According to r²SCAN, cubic CsXeF<sub>7</sub> in P2<sub>1</sub>3, #198 has an electric field gradient (EFG) V<sub>zz</sub> at cesium nuclei of 1.07 ×10²¹ V/m², a Cs quadrupolar asymmetry parameter η<sub>Q</sub> of 0.00, an abs(C<sub>Q</sub>) for Cs of 0.089 MHz, a highest NQR transition frequency for Cs of 0.019 MHz, an electric field gradient (EFG) V<sub>zz</sub> at xenon nuclei of -3.24 ×10²¹ V/m² and a Xe quadrupolar asymmetry parameter η<sub>Q</sub> of 0.00.
According to r2SCAN+rVV10, orthorhombic SrAlSb in Pnma, #62 has an electric field gradient (EFG) V<sub>zz</sub> at strontium nuclei of 3.45 ×10²¹ V/m², a Sr quadrupolar asymmetry parameter η<sub>Q</sub> of 0.15, an abs(C<sub>Q</sub>) for Sr of 25.5 MHz, a highest NQR transition frequency for Sr of 4.24 MHz, an electric field gradient (EFG) V<sub>zz</sub> at aluminum nuclei of 2.68 ×10²¹ V/m² and an Al quadrupolar asymmetry parameter η<sub>Q</sub> of 0.83.
According to r2SCAN+rVV10, rhombohedral ordered RbBr<sub>0.625</sub>Cl<sub>0.375</sub> in R-3m, #166 has an electric field gradient (EFG) V<sub>zz</sub> at chlorine nuclei of 0.28 ×10²¹ V/m², a Cl quadrupolar asymmetry parameter η<sub>Q</sub> of 0.94, an abs(C<sub>Q</sub>) for Cl of 0.543 MHz and a highest NQR transition frequency for Cl of 0.309 MHz.
According to r2SCAN+U, trigonal NaCaMoF<sub>6</sub> in P-31c, #163 has an electric field gradient (EFG) V<sub>zz</sub> at fluorine nuclei of 7.13 ×10²¹ V/m² and a F quadrupolar asymmetry parameter η<sub>Q</sub> of 0.43.
At the r²SCAN level, orthorhombic HfPdAu in Cmmm, #65 shows an electric field gradient (EFG) V<sub>zz</sub> at palladium nuclei of -8.68 ×10²¹ V/m², a Pd quadrupolar asymmetry parameter η<sub>Q</sub> of 0.29, an abs(C<sub>Q</sub>) for Pd of 139 MHz and a highest NQR transition frequency for Pd of 40.9 MHz.
According to r²SCAN, La3Cu2Zn2P4 in P-3m1 has an electric field gradient (EFG) V<sub>zz</sub> at copper nuclei of 3.60 ×10²¹ V/m², a Cu quadrupolar asymmetry parameter η<sub>Q</sub> of 0.00, an abs(C<sub>Q</sub>) for Cu of 19.2 MHz, a highest NQR transition frequency for Cu of 9.59 MHz, an electric field gradient (EFG) V<sub>zz</sub> at zinc nuclei of 1.19 ×10²¹ V/m² and a Zn quadrupolar asymmetry parameter η<sub>Q</sub> of 0.00.
At the r2SCAN+rVV10 level, cubic ordered Cd<sub>0.875</sub>Zn<sub>0.125</sub>Te in F-43m, #216 shows an electric field gradient (EFG) V<sub>zz</sub> at zinc nuclei of 0.00 ×10²¹ V/m².
At the r2SCAN+rVV10 level, the potassium yttrium uranium sulfide K₃Y₂US₆ in No. 12 shows an electric field gradient (EFG) V<sub>zz</sub> at yttrium nuclei of 1.74 ×10²¹ V/m² and an Y quadrupolar asymmetry parameter η<sub>Q</sub> of 0.01.
At the r²SCAN level, Ca3InGa in Cmcm shows an electric field gradient (EFG) V<sub>zz</sub> at indium nuclei of -1.67 ×10²¹ V/m², an In quadrupolar asymmetry parameter η<sub>Q</sub> of 0.03, an abs(C<sub>Q</sub>) for In of 31.2 MHz, a highest NQR transition frequency for In of 5.20 MHz, an electric field gradient (EFG) V<sub>zz</sub> at gallium nuclei of -1.28 ×10²¹ V/m² and a Ga quadrupolar asymmetry parameter η<sub>Q</sub> of 0.04.
According to r²SCAN, hexagonal YSc<sub>2</sub>Ga<sub>6</sub> in P6/mmm, #191 has an electric field gradient (EFG) V<sub>zz</sub> at yttrium nuclei of -2.05 ×10²¹ V/m², an Y quadrupolar asymmetry parameter η<sub>Q</sub> of 0.00, an electric field gradient (EFG) V<sub>zz</sub> at scandium nuclei of -0.70 ×10²¹ V/m², a Sc quadrupolar asymmetry parameter η<sub>Q</sub> of 0.00, an abs(C<sub>Q</sub>) for Sc of 3.72 MHz and a highest NQR transition frequency for Sc of 0.797 MHz.
At the r2SCAN+rVV10 level, monoclinic KHICl in Pm, #6 shows an electric field gradient (EFG) V<sub>zz</sub> at chlorine nuclei of 24.4 ×10²¹ V/m², a Cl quadrupolar asymmetry parameter η<sub>Q</sub> of 0.08, an abs(C<sub>Q</sub>) for Cl of 48.3 MHz and a highest NQR transition frequency for Cl of 24.2 MHz.
At the r2SCAN+rVV10 level, orthorhombic FrCuUSe<sub>3</sub> in Cmcm, #63 shows an electric field gradient (EFG) V<sub>zz</sub> at francium nuclei of 16.2 ×10²¹ V/m², a Fr quadrupolar asymmetry parameter η<sub>Q</sub> of 0.75, an electric field gradient (EFG) V<sub>zz</sub> at copper nuclei of -0.60 ×10²¹ V/m², a Cu quadrupolar asymmetry parameter η<sub>Q</sub> of 0.40, an abs(C<sub>Q</sub>) for Cu of 3.19 MHz and a highest NQR transition frequency for Cu of 1.64 MHz.
According to r²SCAN, La2ZnSnO6 in R-3 has an electric field gradient (EFG) V<sub>zz</sub> at lanthanum nuclei of 15.6 ×10²¹ V/m², a La quadrupolar asymmetry parameter η<sub>Q</sub> of 0.00, an abs(C<sub>Q</sub>) for La of 77.5 MHz, a highest NQR transition frequency for La of 16.6 MHz, an electric field gradient (EFG) V<sub>zz</sub> at zinc nuclei of 1.38 ×10²¹ V/m² and a Zn quadrupolar asymmetry parameter η<sub>Q</sub> of 0.00.
At the r2SCAN+rVV10 level, C17H13F3O2S in P-1 shows an electric field gradient (EFG) V<sub>zz</sub> at sulfur nuclei of -24.1 ×10²¹ V/m², a S quadrupolar asymmetry parameter η<sub>Q</sub> of 0.79, an abs(C<sub>Q</sub>) for S of 40.4 MHz and a highest NQR transition frequency for S of 22.2 MHz.
According to r2SCAN+U+rVV10, triclinic TlPbTiBr<sub>6</sub> in P1, #1 has an electric field gradient (EFG) V<sub>zz</sub> at thallium nuclei of 6.15 ×10²¹ V/m², a Tl quadrupolar asymmetry parameter η<sub>Q</sub> of 0.24, an electric field gradient (EFG) V<sub>zz</sub> at lead nuclei of -6.27 ×10²¹ V/m², a Pb quadrupolar asymmetry parameter η<sub>Q</sub> of 0.24, an electric field gradient (EFG) V<sub>zz</sub> at titanium nuclei of 7.06 ×10²¹ V/m² and a Ti quadrupolar asymmetry parameter η<sub>Q</sub> of 0.25.
According to r²SCAN, tetragonal MgMn<sub>2</sub>FeC in P4/mmm, #123 has an electric field gradient (EFG) V<sub>zz</sub> at magnesium nuclei of -0.16 ×10²¹ V/m², a Mg quadrupolar asymmetry parameter η<sub>Q</sub> of 0.14, an abs(C<sub>Q</sub>) for Mg of 0.763 MHz, a highest NQR transition frequency for Mg of 0.228 MHz, an electric field gradient (EFG) V<sub>zz</sub> at manganese nuclei of -9.59 ×10²¹ V/m² and a Mn quadrupolar asymmetry parameter η<sub>Q</sub> of 0.14.
According to r²SCAN, tetragonal Y<sub>2</sub>PdCu<sub>3</sub>Al<sub>4</sub> in P-4m2, #115 has an electric field gradient (EFG) V<sub>zz</sub> at yttrium nuclei of 2.69 ×10²¹ V/m², an Y quadrupolar asymmetry parameter η<sub>Q</sub> of 0.17, an electric field gradient (EFG) V<sub>zz</sub> at palladium nuclei of -3.33 ×10²¹ V/m², a Pd quadrupolar asymmetry parameter η<sub>Q</sub> of 0.00, an abs(C<sub>Q</sub>) for Pd of 53.1 MHz and a highest NQR transition frequency for Pd of 15.9 MHz.
According to r²SCAN, V5Cr4 in I4/mmm has an electric field gradient (EFG) V<sub>zz</sub> at chromium nuclei of 0.40 ×10²¹ V/m², a Cr quadrupolar asymmetry parameter η<sub>Q</sub> of 0.72, an abs(C<sub>Q</sub>) for Cr of 1.46 MHz and a highest NQR transition frequency for Cr of 0.789 MHz.
According to r²SCAN, tetragonal La<sub>4</sub>AgGa<sub>3</sub> in P4/mmm, #123 has an electric field gradient (EFG) V<sub>zz</sub> at lanthanum nuclei of 2.75 ×10²¹ V/m², a La quadrupolar asymmetry parameter η<sub>Q</sub> of 0.55, an abs(C<sub>Q</sub>) for La of 13.7 MHz, a highest NQR transition frequency for La of 2.85 MHz, an electric field gradient (EFG) V<sub>zz</sub> at silver nuclei of -0.62 ×10²¹ V/m² and an Ag quadrupolar asymmetry parameter η<sub>Q</sub> of 0.00.
According to r2SCAN+rVV10, triclinic Ag<sub>2</sub>SbTe<sub>5</sub> in P-1, #2 has an electric field gradient (EFG) V<sub>zz</sub> at antimony nuclei of 6.75 ×10²¹ V/m², a Sb quadrupolar asymmetry parameter η<sub>Q</sub> of 0.04, an abs(C<sub>Q</sub>) for Sb of 88.6 MHz and a highest NQR transition frequency for Sb of 26.6 MHz.
According to r2SCAN+U, monoclinic FrMnHP<sub>3</sub>O<sub>10</sub> in C2, #5 has an electric field gradient (EFG) V<sub>zz</sub> at hydrogen nuclei of 0.55 ×10²¹ V/m², a H quadrupolar asymmetry parameter η<sub>Q</sub> of 0.13, an abs(C<sub>Q</sub>) for H of 0.038 MHz and a highest NQR transition frequency for H of 0.030 MHz.
According to r2SCAN+rVV10, orthorhombic Am<sub>2</sub>Se<sub>2</sub>S in Cmcm, #63 has an electric field gradient (EFG) V<sub>zz</sub> at selenium nuclei of 3.17 ×10²¹ V/m², a Se quadrupolar asymmetry parameter η<sub>Q</sub> of 0.37, an electric field gradient (EFG) V<sub>zz</sub> at sulfur nuclei of 1.28 ×10²¹ V/m², a S quadrupolar asymmetry parameter η<sub>Q</sub> of 0.81, an abs(C<sub>Q</sub>) for S of 2.14 MHz and a highest NQR transition frequency for S of 1.18 MHz.
According to r²SCAN, triclinic Pt<sub>4</sub>Cu<sub>5</sub>Al in P-1, #2 has an electric field gradient (EFG) V<sub>zz</sub> at aluminum nuclei of 2.17 ×10²¹ V/m², an Al quadrupolar asymmetry parameter η<sub>Q</sub> of 0.25, an abs(C<sub>Q</sub>) for Al of 7.70 MHz and a highest NQR transition frequency for Al of 2.28 MHz.
At the r²SCAN level, tetragonal MnPt<sub>9</sub>Sn<sub>2</sub> in P4/mmm, #123 shows an electric field gradient (EFG) V<sub>zz</sub> at tin nuclei of 0.96 ×10²¹ V/m² and a Sn quadrupolar asymmetry parameter η<sub>Q</sub> of 0.00.